Computed values

1. mercury titanium oxide HgTi2O5 (No. 2): r2SCANh E_form -2.6 eV per atom